Calculated properties

Al2 As1 Sb1 in Pmn21 by hybrid DFT (HSE06) -> computed smallest direct gap 1.47 eV, computed band gap with SOC 1.37 eV
Al2 Hf1 O5 in Cmcm by hybrid DFT (HSE06) -> average volume per atom 11 Å3/atom
C2 Ta1 V2 in R-3m, (01-18) surface plane by DFT (r2SCAN) -> work function 3.8 eV
silicon diphosphate (SiP2O7) in P63/m by DFT (r2SCAN) -> net magnetization 0.0 Bohr magnetons per atom
Na4LiCu5O6F2 in P21/m by DFT (r2SCAN) (remark: the magnetic order is undecided) -> net magnetization 0.1 Bohr magnetons per atom
Ag1 Cd4 Li3 Rh4 Sn4 in P-43m, (1 1 0) surface plane by DFT (r2SCAN) (remark: on the LiRhCdSn side of (110), next to Rh) -> r2SCAN dissociative adsorption energy of H2 (adjacent fragments) -0.57 eV
Ca1 Pd5 in P6/mmm, (10-13) surface plane by DFT (r2SCAN) -> work function 4.4 eV
N6 Rb1 Sc2 Ti3 in P-3m1 by DFT (r2SCAN) -> incompressibility 188 GPa
Se5 Sr3 V1 in Pnma by r2SCAN+D4 -> average volume per atom 28 Å3/atom
Ba2 C5 N10 Y2 in C2/m by hybrid DFT (HSE06) -> computed smallest direct gap 3.37 eV
Au2 Ga6 Ni1 in P-3m1 by DFT (r2SCAN) -> average volume per atom 17 Å3/atom
Mg1 Ni1 Si1 in P63mc by DFT (r2SCAN) -> incompressibility 108 GPa
Pd1 Pt1 Se2 in P21/c, neutral Se vacancy by DFT (r2SCAN) -> total magnetic moment difference (cell with one vacancy minus perfect cell) 0.00 μ_B
GeSi2P3 in P4/m by DFT (r2SCAN) -> average volume per atom 26 Å3/atom
Ce1 O8 Pb1 Si2 in I-4m2 by DFT (r2SCAN) -> average volume per atom 12 Å3/atom
Ba1 Nb1 O6 Rb1 Zr1 in R-3m by DFT (r2SCAN) -> net magnetization 0.0 Bohr magnetons per atom
Co1 Mn3 in P4/mmm, (1 1 1) surface plane by DFT (r2SCAN) -> surface energy per unit area 1.9 J m⁻²
Hf5 Mg2 N8 in C2/m by DFT (r2SCAN) -> formation energy per atom -1.6 eV/atom
Ge1 Mg1 O8 V2 in C2/m by hybrid DFT (HSE06) -> computed smallest direct gap 3.59 eV, density 3.86 g/cm3, signed distance to the hull of all other phases (positive above) 73 meV/atom
Au4 Ta3 in I4/mmm by DFT (r2SCAN) -> incompressibility 190 GPa
Na2 Pb1 S2 in P-3m1 by DFT (r2SCAN) -> formation energy per atom -1.0 eV/atom
Ag1 In5 Se8 in F-43m by r2SCAN+rVV10 -> density 5.96 g/cm3, signed distance to the hull of all other phases (positive above) -4 meV/atom, cohesion energy 3.35 eV/atom, total density of states (TDOS) at EF 0.02 per eV per atom
O4 Sn2 Zr1 in P21/c by r2SCAN+rVV10 -> computed Eg 1.0 eV
ZnBe3Te4 in I-42m by DFT (r2SCAN) -> average volume per atom 24 Å3/atom
Lu2YSiC in Cmcm by DFT-PBEsol -> incompressibility 89 GPa
B1 S3 Sm1 in Pna21, (1 1 0) surface plane by DFT (r2SCAN) -> surface energy per unit area 0.6 J m⁻²
Ir3 Sc4 Sn1 in P4/mmm by DFT-PBEsol -> average volume per atom 17 Å3/atom
K1 P2 S2 Zr3 in R-3m by DFT (r2SCAN) -> average volume per atom 21 Å3/atom
monoclinic thallium monosulfide in C2/c by r2SCAN+rVV10 -> net magnetization 0.0 Bohr magnetons per atom
Sr2IrBe in R3m by r2SCAN+rVV10 -> net magnetization 0.0 Bohr magnetons per atom
K2 Sc6 Se9 in P-31m, (0001) surface plane by DFT (r2SCAN) -> surface energy per unit area 0.3 J m⁻²
Ir1 Si1 Ti6 in Pm-3 by DFT (r2SCAN) -> average volume per atom 16 Å3/atom